DFT results

| compound | symmetry | case | theory | remark | surface formation energy [J/m^2] | lab value |
|---|---|---|---|---|---|---|
| IrNi4 | I4/m | (110) surface, 11.9 Å film | DFT (PBEsol) | - | 2.7 | - |
| MoCoNi2Si5 | Imm2, No. 44 | (100) surface, thickness t = 5.7 Å | DFT (PBEsol) | - | 1.9 | - |
| Pt2AuAg3 | P-3m1, No. 164 | (0001) surface, thickness t = 21.2 Å | r2SCAN meta-GGA | - | 1.0 | - |
| La8Al2Ge | C2/m, No. 12 | (100) surface, thickness t = 8.8 Å | HSEsol | doubtful: it includes the strain energy of another functional's geometry | 1.0 | - |
| MnNiCu2 | I-4m2 | (100) surface, 7.2 Å film | r2SCAN meta-GGA | - | 1.9 | - |
| Y3RhNi | P21/m | (010) surface, 3.9 Å film | r2SCAN+rVV10 | - | 1.2 | - |
| Fe (iron) | Fm-3m, No. 225 | (111) surface, thickness t = 5.9 Å | PET-OMat-S (machine-learned potential) | - | 2.5 | Fe (δ, Im-3m): mean surface energy = 2.22 J/m² (high temperature, near melting point) |
| MgAg2TeSe4 | Imma, No. 74 | (110) surface, thickness t = 5.6 Å | PET-OMat-S (machine-learned potential) | - | 0.1 | - |
| ordered Cs0.5Li0.5I | P4/nmm, No. 129 | (100) surface, thickness t = 11.0 Å | DFT (PBEsol) | - | 0.1 | - |
| In2TeMoO8 | Cmmm, No. 65 | (010) surface, thickness t = 10.4 Å | MACE-MPA-0 (machine-learned potential) | - | 0.5 | - |
| TiCrAlC | P-6m2 | (11-20) surface, 4.4 Å film | r2SCAN meta-GGA | - | 2.4 | - |
| Ga5P2AsSb2 | Imm2, No. 44 | (100) surface, thickness t = 8.1 Å | HISS | doubtful: it includes the strain energy of another functional's geometry | 0.7 | - |
| LiBa2AlS4 | P21/m, No. 11 | (001) surface, thickness t = 15.6 Å | DFT (PBEsol) | - | 0.6 | - |
| Pt2Pd3Cu | P4/mmm | (110) surface, 7.8 Å film | r2SCAN meta-GGA | - | 1.8 | - |
| VSn2 | I4/mcm, No. 140 | (100) surface, thickness t = 10.0 Å | MACE-MPA-0 (machine-learned potential) | - | 1.1 | - |
| ScZr4In | Cmmm, No. 65 | (010) surface, thickness t = 7.1 Å | mBEEF | doubtful: it includes the strain energy of another functional's geometry | 1.9 | - |
| Pd3Zn2O8 | C2/m, No. 12 | (100) surface, thickness t = 9.4 Å | MACE-MPA-0 (machine-learned potential) | - | 0.3 | - |
| Sn3AsTe2 | C2/m, No. 12 | (001) surface, thickness t = 19.7 Å | vdW-DF3-opt1 | doubtful: it includes the strain energy of another functional's geometry | 0.4 | - |
| MoBiF6 | R-3 | (10-10) surface, 4.9 Å film | r2SCAN meta-GGA | - | 0.3 | - |
| Mg4MnPd5 | P4/mmm | (110) surface, 6.4 Å film | HSE06 hybrid DFT | not the ground state; doubtful: it includes the strain energy of another functional's geometry | 1.2 | - |
| Ir3Co4 | P-1 | (001) surface, 11.6 Å film | r2SCAN meta-GGA | doubtful: it includes the strain energy of another functional's geometry | 2.3 | - |
| CaNiPN | P4/nmm | (100) surface, 10.9 Å film | r2SCAN+rVV10 | - | 1.6 | - |
| chalcopyrite CdSiSb2 | - | (110) surface, thickness t = 4.5 Å | WC | doubtful: it includes the strain energy of another functional's geometry | 0.5 | - |
| CaZnSn | Pnma | (001) surface, 7.9 Å film | DFT (PBEsol) | - | 0.9 | - |
| GaNbO4 (gallium niobate) | P2/c, No. 13 | (010) surface, thickness t = 11.1 Å | r2SCAN+D3(BJ)-ATM | - | 1.4 | - |
| Fe3RhPd2 | Cmmm, No. 65 | (100) surface, thickness t = 3.8 Å | DFT (PBEsol) | - | 2.2 | - |
| La2NTe | P4/nmm | (001) surface, 9.3 Å film | r2SCAN meta-GGA | - | 0.4 | - |
| LaRhNiSnAs | P4/nmm, No. 129 | (101) surface, thickness t = 11.9 Å | optPBE-vdW | doubtful: it includes the strain energy of another functional's geometry | 1.0 | - |
| LaBi2Sb2 | Cmcm, No. 63 | (110) surface, thickness t = 8.8 Å | HSE06 hybrid DFT | doubtful: it includes the strain energy of another functional's geometry | 0.5 | - |
| MnFe3Co | Imm2, No. 44 | (110) surface, thickness t = 6.0 Å | MEAM (force field) | - | 1.9 | - |
| PbCdSn2Te4 | C2/m, No. 12 | (010) surface, thickness t = 11.1 Å | HISS | doubtful: it includes the strain energy of another functional's geometry | 0.2 | - |
| Y4N3 | R-3m | (11-20) surface, 5.2 Å film | DFT (PBEsol) | - | 1.9 | - |